Crystal	Case	Theory	Remark	Result
gaseous ZrCl3(OMe)	name: trichloro(methoxo)zirconium	binary-encounter-Bethe (BEB) theory on G0W0 levels//ωB97X-D3(BJ)	not checked against measurements	electron-impact ionization rate constant (Maxwellian EEDF, Te = 2 eV) 3.1e-16 m³/s; electron-impact ionization rate constant (Maxwellian EEDF, Te = 3 eV) 3.1e-15 m³/s; electron-impact ionization rate constant (Maxwellian EEDF, Te = 5 eV) 2.3e-14 m³/s; electron-impact ionization rate constant (Maxwellian EEDF, Te = 10 eV) 1.3e-13 m³/s
gaseous HNEtMe	name: ethylmethylamine	binary-encounter-Bethe (BEB) theory on G0W0 levels//ωB97X-D3(BJ)	not checked against measurements	electron-impact ionization rate constant (Maxwellian EEDF, Te = 2 eV) 2.6e-16 m³/s; electron-impact ionization rate constant (Maxwellian EEDF, Te = 3 eV) 2.1e-15 m³/s; electron-impact ionization rate constant (Maxwellian EEDF, Te = 5 eV) 1.4e-14 m³/s; electron-impact ionization rate constant (Maxwellian EEDF, Te = 10 eV) 7.8e-14 m³/s
gaseous RuCp(allyl)(CO)	name: (allyl)(carbonyl)(cyclopentadienyl)ruthenium	binary-encounter-Bethe (BEB) theory on Hartree-Fock orbitals with an ωB97M-V threshold	not checked against measurements	electron-impact ionization rate constant (Maxwellian EEDF, Te = 2 eV) 1.4e-15 m³/s; electron-impact ionization rate constant (Maxwellian EEDF, Te = 3 eV) 8.4e-15 m³/s; electron-impact ionization rate constant (Maxwellian EEDF, Te = 5 eV) 4.3e-14 m³/s; electron-impact ionization rate constant (Maxwellian EEDF, Te = 10 eV) 2e-13 m³/s
gaseous NbO(NH2)2	name: diamidooxoniobium	binary-encounter-Bethe (BEB) theory on G0W0 levels//ωB97X-D3(BJ)	not checked against measurements	electron-impact ionization rate constant (Maxwellian EEDF, Te = 2 eV) 6.1e-16 m³/s; electron-impact ionization rate constant (Maxwellian EEDF, Te = 3 eV) 3.8e-15 m³/s; electron-impact ionization rate constant (Maxwellian EEDF, Te = 5 eV) 2.1e-14 m³/s; electron-impact ionization rate constant (Maxwellian EEDF, Te = 10 eV) 9.5e-14 m³/s
gaseous Ga(SiMe3)Cl2	name: dichloro(trimethylsilyl)gallium	binary-encounter-Bethe (BEB) theory on G0W0 levels//ωB97X-D3(BJ)	not checked against measurements	electron-impact ionization rate constant (Maxwellian EEDF, Te = 2 eV) 4.9e-16 m³/s; electron-impact ionization rate constant (Maxwellian EEDF, Te = 3 eV) 4.4e-15 m³/s; electron-impact ionization rate constant (Maxwellian EEDF, Te = 5 eV) 3.1e-14 m³/s; electron-impact ionization rate constant (Maxwellian EEDF, Te = 10 eV) 1.6e-13 m³/s
gaseous GeCl3(NHMe)	name: trichloro(methylamino)germane	binary-encounter-Bethe (BEB) theory on G0W0 levels//ωB97X-D3(BJ)	not checked against measurements	electron-impact ionization rate constant (Maxwellian EEDF, Te = 2 eV) 3.1e-16 m³/s; electron-impact ionization rate constant (Maxwellian EEDF, Te = 3 eV) 3.1e-15 m³/s; electron-impact ionization rate constant (Maxwellian EEDF, Te = 5 eV) 2.3e-14 m³/s; electron-impact ionization rate constant (Maxwellian EEDF, Te = 10 eV) 1.3e-13 m³/s
gaseous TaO2Cl	name: chlorodioxotantalum	binary-encounter-Bethe (BEB) theory on G0W0 levels//ωB97X-D3(BJ)	not checked against measurements	electron-impact ionization rate constant (Maxwellian EEDF, Te = 2 eV) 1.8e-16 m³/s; electron-impact ionization rate constant (Maxwellian EEDF, Te = 3 eV) 1.8e-15 m³/s; electron-impact ionization rate constant (Maxwellian EEDF, Te = 5 eV) 1.3e-14 m³/s; electron-impact ionization rate constant (Maxwellian EEDF, Te = 10 eV) 7.3e-14 m³/s
gaseous MeNO2	name: nitromethane	binary-encounter-Bethe (BEB) theory on G0W0 levels//ωB97X-D3(BJ)	not checked against measurements	electron-impact ionization rate constant (Maxwellian EEDF, Te = 2 eV) 7.3e-17 m³/s; electron-impact ionization rate constant (Maxwellian EEDF, Te = 3 eV) 7.8e-16 m³/s; electron-impact ionization rate constant (Maxwellian EEDF, Te = 5 eV) 6.3e-15 m³/s; electron-impact ionization rate constant (Maxwellian EEDF, Te = 10 eV) 4e-14 m³/s
gaseous EtCp	name: ethylcyclopentadienyl radical	binary-encounter-Bethe (BEB) theory on Hartree-Fock orbitals with an ωB97M-V threshold	not checked against measurements; its ionization threshold is unsure	electron-impact ionization rate constant (Maxwellian EEDF, Te = 2 eV) 6.9e-16 m³/s
gaseous CoCl2(OH2)	name: aquadichlorocobalt	binary-encounter-Bethe (BEB) theory on G0W0 levels//ωB97X-D3(BJ)	not checked against measurements	electron-impact ionization rate constant (Maxwellian EEDF, Te = 2 eV) 2.6e-16 m³/s; electron-impact ionization rate constant (Maxwellian EEDF, Te = 3 eV) 2.3e-15 m³/s; electron-impact ionization rate constant (Maxwellian EEDF, Te = 5 eV) 1.6e-14 m³/s; electron-impact ionization rate constant (Maxwellian EEDF, Te = 10 eV) 8.3e-14 m³/s
gaseous SbCl3(SMe2)	name: trichloro(dimethyl sulfide)antimony	binary-encounter-Bethe (BEB) theory on Hartree-Fock orbitals with an ωB97M-V threshold	not checked against measurements	electron-impact ionization rate constant (Maxwellian EEDF, Te = 2 eV) 5.7e-16 m³/s; electron-impact ionization rate constant (Maxwellian EEDF, Te = 3 eV) 4.7e-15 m³/s; electron-impact ionization rate constant (Maxwellian EEDF, Te = 5 eV) 3.1e-14 m³/s; electron-impact ionization rate constant (Maxwellian EEDF, Te = 10 eV) 1.6e-13 m³/s
gaseous Ni(CO)2(CNMe)	name: dicarbonyl(methyl isocyanide)nickel	binary-encounter-Bethe (BEB) theory on G0W0 levels//ωB97X-D3(BJ)	not checked against measurements	electron-impact ionization rate constant (Maxwellian EEDF, Te = 2 eV) 8.5e-16 m³/s; electron-impact ionization rate constant (Maxwellian EEDF, Te = 3 eV) 4.6e-15 m³/s; electron-impact ionization rate constant (Maxwellian EEDF, Te = 5 eV) 2.3e-14 m³/s; electron-impact ionization rate constant (Maxwellian EEDF, Te = 10 eV) 1.1e-13 m³/s
gaseous PH2(NHMe)	name: (methylamino)phosphine	binary-encounter-Bethe (BEB) theory on G0W0 levels//ωB97X-D3(BJ)	not checked against measurements	electron-impact ionization rate constant (Maxwellian EEDF, Te = 2 eV) 3.4e-16 m³/s; electron-impact ionization rate constant (Maxwellian EEDF, Te = 3 eV) 2.5e-15 m³/s; electron-impact ionization rate constant (Maxwellian EEDF, Te = 5 eV) 1.5e-14 m³/s; electron-impact ionization rate constant (Maxwellian EEDF, Te = 10 eV) 7.5e-14 m³/s
gaseous MoCl4(thf)2	name: tetrachlorobis(tetrahydrofuran)molybdenum	binary-encounter-Bethe (BEB) theory on Hartree-Fock orbitals with an ωB97M-V threshold	not checked against measurements; its ionization threshold is unsure	electron-impact ionization rate constant (Maxwellian EEDF, Te = 2 eV) 8.3e-16 m³/s; electron-impact ionization rate constant (Maxwellian EEDF, Te = 3 eV) 7e-15 m³/s; electron-impact ionization rate constant (Maxwellian EEDF, Te = 5 eV) 4.7e-14 m³/s; electron-impact ionization rate constant (Maxwellian EEDF, Te = 10 eV) 2.6e-13 m³/s
gaseous Ni(EtCp)	name: (ethylcyclopentadienyl)nickel	binary-encounter-Bethe (BEB) theory on G0W0 levels//ωB97X-D3(BJ)	not checked against measurements	electron-impact ionization rate constant (Maxwellian EEDF, Te = 2 eV) 1.2e-15 m³/s; electron-impact ionization rate constant (Maxwellian EEDF, Te = 3 eV) 7e-15 m³/s; electron-impact ionization rate constant (Maxwellian EEDF, Te = 5 eV) 3.6e-14 m³/s; electron-impact ionization rate constant (Maxwellian EEDF, Te = 10 eV) 1.6e-13 m³/s
gaseous Mo(O)H	name: hydridooxomolybdenum	binary-encounter-Bethe (BEB) theory on G0W0 levels//ωB97X-D3(BJ)	not checked against measurements	electron-impact ionization rate constant (Maxwellian EEDF, Te = 2 eV) 4e-16 m³/s; electron-impact ionization rate constant (Maxwellian EEDF, Te = 3 eV) 2.6e-15 m³/s; electron-impact ionization rate constant (Maxwellian EEDF, Te = 5 eV) 1.4e-14 m³/s; electron-impact ionization rate constant (Maxwellian EEDF, Te = 10 eV) 6.1e-14 m³/s
gaseous GeMe2F2	name: difluorodimethylgermane	binary-encounter-Bethe (BEB) theory on G0W0 levels//ωB97X-D3(BJ)	not checked against measurements	electron-impact ionization rate constant (Maxwellian EEDF, Te = 2 eV) 7.8e-17 m³/s; electron-impact ionization rate constant (Maxwellian EEDF, Te = 3 eV) 9.8e-16 m³/s; electron-impact ionization rate constant (Maxwellian EEDF, Te = 5 eV) 9e-15 m³/s; electron-impact ionization rate constant (Maxwellian EEDF, Te = 10 eV) 6e-14 m³/s
gaseous Ta(NtBu)H2	name: (tert-butylimido)dihydridotantalum	binary-encounter-Bethe (BEB) theory on G0W0 levels//ωB97X-D3(BJ)	not checked against measurements	electron-impact ionization rate constant (Maxwellian EEDF, Te = 2 eV) 9e-16 m³/s; electron-impact ionization rate constant (Maxwellian EEDF, Te = 3 eV) 6e-15 m³/s; electron-impact ionization rate constant (Maxwellian EEDF, Te = 5 eV) 3.4e-14 m³/s; electron-impact ionization rate constant (Maxwellian EEDF, Te = 10 eV) 1.6e-13 m³/s
gaseous La(NH2)(OEt)2	name: amidodiethoxolanthanum	binary-encounter-Bethe (BEB) theory on G0W0 levels//ωB97X-D3(BJ)	not checked against measurements	electron-impact ionization rate constant (Maxwellian EEDF, Te = 2 eV) 9.2e-16 m³/s; electron-impact ionization rate constant (Maxwellian EEDF, Te = 3 eV) 6.4e-15 m³/s; electron-impact ionization rate constant (Maxwellian EEDF, Te = 5 eV) 3.7e-14 m³/s; electron-impact ionization rate constant (Maxwellian EEDF, Te = 10 eV) 1.8e-13 m³/s
gaseous CH2=C=O	name: ketene	binary-encounter-Bethe (BEB) theory on G0W0 levels//ωB97X-D3(BJ)	not checked against measurements	electron-impact ionization rate constant (Maxwellian EEDF, Te = 2 eV) 1.2e-16 m³/s; electron-impact ionization rate constant (Maxwellian EEDF, Te = 3 eV) 9.5e-16 m³/s; electron-impact ionization rate constant (Maxwellian EEDF, Te = 5 eV) 6.3e-15 m³/s; electron-impact ionization rate constant (Maxwellian EEDF, Te = 10 eV) 3.5e-14 m³/s
gaseous ScCp	name: (cyclopentadienyl)scandium	binary-encounter-Bethe (BEB) theory on G0W0 levels//ωB97X-D3(BJ)	not checked against measurements	electron-impact ionization rate constant (Maxwellian EEDF, Te = 2 eV) 3.3e-15 m³/s; electron-impact ionization rate constant (Maxwellian EEDF, Te = 3 eV) 1.3e-14 m³/s; electron-impact ionization rate constant (Maxwellian EEDF, Te = 5 eV) 4.7e-14 m³/s; electron-impact ionization rate constant (Maxwellian EEDF, Te = 10 eV) 1.6e-13 m³/s
gaseous TiCp(NH2)3	name: triamido(cyclopentadienyl)titanium	binary-encounter-Bethe (BEB) theory on G0W0 levels//ωB97X-D3(BJ)	not checked against measurements	electron-impact ionization rate constant (Maxwellian EEDF, Te = 2 eV) 1.2e-15 m³/s; electron-impact ionization rate constant (Maxwellian EEDF, Te = 3 eV) 7.6e-15 m³/s; electron-impact ionization rate constant (Maxwellian EEDF, Te = 5 eV) 4.2e-14 m³/s; electron-impact ionization rate constant (Maxwellian EEDF, Te = 10 eV) 1.9e-13 m³/s
gaseous (CH2SiCl2)2	name: 1,1,3,3-tetrachloro-1,3-disilacyclobutane	binary-encounter-Bethe (BEB) theory on G0W0 levels//ωB97X-D3(BJ)	not checked against measurements	electron-impact ionization rate constant (Maxwellian EEDF, Te = 2 eV) 4.1e-16 m³/s; electron-impact ionization rate constant (Maxwellian EEDF, Te = 3 eV) 4.1e-15 m³/s; electron-impact ionization rate constant (Maxwellian EEDF, Te = 5 eV) 3.1e-14 m³/s; electron-impact ionization rate constant (Maxwellian EEDF, Te = 10 eV) 1.7e-13 m³/s
gaseous RuClBr	name: bromochlororuthenium	binary-encounter-Bethe (BEB) theory on G0W0 levels//ωB97X-D3(BJ)	not checked against measurements	electron-impact ionization rate constant (Maxwellian EEDF, Te = 2 eV) 4e-16 m³/s; electron-impact ionization rate constant (Maxwellian EEDF, Te = 3 eV) 3.4e-15 m³/s; electron-impact ionization rate constant (Maxwellian EEDF, Te = 5 eV) 2.2e-14 m³/s; electron-impact ionization rate constant (Maxwellian EEDF, Te = 10 eV) 1e-13 m³/s
gaseous SnH3(OiPr)	name: trihydrido(isopropoxo)tin	binary-encounter-Bethe (BEB) theory on G0W0 levels//ωB97X-D3(BJ)	not checked against measurements	electron-impact ionization rate constant (Maxwellian EEDF, Te = 2 eV) 3.1e-16 m³/s; electron-impact ionization rate constant (Maxwellian EEDF, Te = 3 eV) 2.8e-15 m³/s; electron-impact ionization rate constant (Maxwellian EEDF, Te = 5 eV) 2e-14 m³/s; electron-impact ionization rate constant (Maxwellian EEDF, Te = 10 eV) 1.1e-13 m³/s
gaseous Au(NH3)	name: amminegold	binary-encounter-Bethe (BEB) theory on G0W0 levels//ωB97X-D3(BJ)	not checked against measurements	electron-impact ionization rate constant (Maxwellian EEDF, Te = 2 eV) 1.1e-15 m³/s; electron-impact ionization rate constant (Maxwellian EEDF, Te = 3 eV) 5.9e-15 m³/s; electron-impact ionization rate constant (Maxwellian EEDF, Te = 5 eV) 2.7e-14 m³/s; electron-impact ionization rate constant (Maxwellian EEDF, Te = 10 eV) 1e-13 m³/s
gaseous InMe2(NCO)	name: (isocyanato)dimethylindium	binary-encounter-Bethe (BEB) theory on G0W0 levels//ωB97X-D3(BJ)	not checked against measurements	electron-impact ionization rate constant (Maxwellian EEDF, Te = 2 eV) 3.1e-16 m³/s; electron-impact ionization rate constant (Maxwellian EEDF, Te = 3 eV) 2.6e-15 m³/s; electron-impact ionization rate constant (Maxwellian EEDF, Te = 5 eV) 1.8e-14 m³/s; electron-impact ionization rate constant (Maxwellian EEDF, Te = 10 eV) 9.9e-14 m³/s
gaseous ZnMe2(thf)	name: dimethyl(tetrahydrofuran)zinc	binary-encounter-Bethe (BEB) theory on G0W0 levels//ωB97X-D3(BJ)	not checked against measurements	electron-impact ionization rate constant (Maxwellian EEDF, Te = 2 eV) 5e-16 m³/s; electron-impact ionization rate constant (Maxwellian EEDF, Te = 3 eV) 4.1e-15 m³/s; electron-impact ionization rate constant (Maxwellian EEDF, Te = 5 eV) 2.7e-14 m³/s; electron-impact ionization rate constant (Maxwellian EEDF, Te = 10 eV) 1.4e-13 m³/s
gaseous Al(SiH3)Cl2	name: dichloro(silyl)aluminium	binary-encounter-Bethe (BEB) theory on G0W0 levels//ωB97X-D3(BJ)	not checked against measurements	electron-impact ionization rate constant (Maxwellian EEDF, Te = 2 eV) 2.9e-16 m³/s; electron-impact ionization rate constant (Maxwellian EEDF, Te = 3 eV) 2.8e-15 m³/s; electron-impact ionization rate constant (Maxwellian EEDF, Te = 5 eV) 2e-14 m³/s; electron-impact ionization rate constant (Maxwellian EEDF, Te = 10 eV) 1.1e-13 m³/s
gaseous TePhCl	name: chloro(phenyl)tellurium	binary-encounter-Bethe (BEB) theory on Hartree-Fock orbitals with an ωB97M-V threshold	not checked against measurements	electron-impact ionization rate constant (Maxwellian EEDF, Te = 2 eV) 1e-15 m³/s; electron-impact ionization rate constant (Maxwellian EEDF, Te = 3 eV) 6.5e-15 m³/s; electron-impact ionization rate constant (Maxwellian EEDF, Te = 5 eV) 3.5e-14 m³/s; electron-impact ionization rate constant (Maxwellian EEDF, Te = 10 eV) 1.6e-13 m³/s
gaseous RuCl2(CO)4	name: tetracarbonyldichlororuthenium	binary-encounter-Bethe (BEB) theory on G0W0 levels//ωB97X-D3(BJ)	not checked against measurements	electron-impact ionization rate constant (Maxwellian EEDF, Te = 2 eV) 6.3e-16 m³/s; electron-impact ionization rate constant (Maxwellian EEDF, Te = 3 eV) 4.9e-15 m³/s; electron-impact ionization rate constant (Maxwellian EEDF, Te = 5 eV) 3.1e-14 m³/s; electron-impact ionization rate constant (Maxwellian EEDF, Te = 10 eV) 1.6e-13 m³/s
gaseous SbCl2(SMe)	name: dichloro(methanethiolato)antimony	binary-encounter-Bethe (BEB) theory on Hartree-Fock orbitals with an ωB97M-V threshold	not checked against measurements	electron-impact ionization rate constant (Maxwellian EEDF, Te = 2 eV) 4.8e-16 m³/s; electron-impact ionization rate constant (Maxwellian EEDF, Te = 3 eV) 3.9e-15 m³/s